Calculated properties

r2SCAN predicts that RbPbRhF6 (Imma) has a principal EFG component V_zz at the Rb site of 3.41 ×10²¹ V/m², a rubidium electric field gradient (EFG) asymmetry parameter of 0.26, a Rb quadrupolar coupling constant C_Q (absolute value) of 11.0 MHz, a highest Rb NQR frequency of 5.57 MHz, a principal EFG component V_zz at the Pb site of -18.5 ×10²¹ V/m² and a lead electric field gradient (EFG) asymmetry parameter of 0.84. r2SCAN+U gives SrFeOsO6 (P312) a principal EFG component V_zz at the O site of 3.81 ×10²¹ V/m², an oxygen electric field gradient (EFG) asymmetry parameter of 0.66, an O quadrupolar coupling constant C_Q (absolute value) of 2.36 MHz and a highest O NQR frequency of 0.661 MHz. r2SCAN gives TiTa4W5 (P4/mmm) a principal EFG component V_zz at the Ti site of 0.59 ×10²¹ V/m², a titanium electric field gradient (EFG) asymmetry parameter of 0.00, a Ti quadrupolar coupling constant C_Q (absolute value) of 3.53 MHz and a highest Ti NQR frequency of 0.756 MHz. r2SCAN predicts that YRu2B2 (I4/mmm) has a principal EFG component V_zz at the Y site of -13.7 ×10²¹ V/m², an yttrium electric field gradient (EFG) asymmetry parameter of 0.00, a principal EFG component V_zz at the Ru site of 15.3 ×10²¹ V/m², a ruthenium electric field gradient (EFG) asymmetry parameter of 0.00, a Ru quadrupolar coupling constant C_Q (absolute value) of 170 MHz and a highest Ru NQR frequency of 51.1 MHz.